DFT results

SCAN predicts that PbSnSeTe (P3m1) (remark: doubtful: it includes the strain energy of another functional's geometry) has an E_f of -0.2 eV/atom. MS-PBEl gives C17H15NO4 (P1) (remark: doubtful: it includes the strain energy of another functional's geometry) an E_f of -0.1 eV/atom.